| crystal | symmetry | theory | E_f [eV/atom] |
|---|---|---|---|
| SnAu₂La₅ | #140 | DFT (r2SCAN) | -0.73 |
| ScFeTeO₆ | #102 | r²SCAN+U | -2.13 |
| MoSi2-type Zr2Pd | I4/mmm | DFT (r2SCAN) | -0.49 |
| double perovskite ScBa₂SbO₆ | - | DFT (r2SCAN) | -2.95 |
| GaPt₆Pd₅ | #71 | DFT (r2SCAN) | -0.18 |
| Cs8I3Br5 | R-3m | r²SCAN+rVV10 | -1.92 |
| Pd₆SrSb₄ | #187 | DFT (r2SCAN) | -0.58 |
| AgPt₃Ni₂ | #123 | DFT (r2SCAN) | -0.09 |
| B₃N₃H₃Br₃ | #62 | r²SCAN+rVV10 | -0.83 |
| TiCr₂BiO₈ | #65 | r²SCAN+U | -2.08 |
| Pt₃YB | #99 | DFT (r2SCAN) | -1.01 |
| PuCe₂N₄ | #55 | DFT (r2SCAN) | -1.53 |
| AcP₃O₉ | #20 | DFT (r2SCAN) | -2.75 |
| KZn₂HP₂O₈ | #2 | DFT (r2SCAN) | -2.14 |
| PdSc₂Si₂ | #12 | DFT (r2SCAN) | -0.95 |
| Mg3FeO4 | Fmmm | r²SCAN+U | -2.63 |
| C₄H₆CoO₆ | #14 | r²SCAN+U+rVV10 | -0.86 |
| ThTl₃Cl₇ | #8 | r²SCAN+rVV10 | -1.84 |
| AlMg₃ | #139 | DFT (r2SCAN) | 0.02 |
| AlGaZnSe₄ | #82 | DFT (r2SCAN) | -0.87 |
| Pt₈MgSr₃ | #160 | DFT (r2SCAN) | -0.86 |
| Rb₄OIBr | #63 | r²SCAN+rVV10 | -1.55 |
| Sc6Ru5Al7 | P63/mcm | DFT (r2SCAN) | -0.71 |
| YHTe | P-6m2 | DFT (r2SCAN) | -1.34 |
| C₇H₈BrNO | #2 | r²SCAN+rVV10 | -0.17 |
| Sr3Mg2Ga4 | C2/m | DFT (r2SCAN) | -0.40 |
| NbHf₅ | #189 | DFT (r2SCAN) | 0.09 |
| ZnZr₇ | #123 | DFT (r2SCAN) | -0.01 |
| Ag₄Y₃ | #139 | DFT (r2SCAN) | -0.26 |
| MnAg₂SiS₄ | #121 | DFT (r2SCAN) | -0.63 |
| AuRhSr₂N | #123 | DFT (r2SCAN) | -0.75 |
| Cr2MnCo | Pmmm | DFT (r2SCAN) | -0.01 |